Computed values

Pd2Sn3 (space group P63/mmc), Ag substituting for Pd, 1 in 12 by DFT-HSE06 => energy of substitution 1.64 eV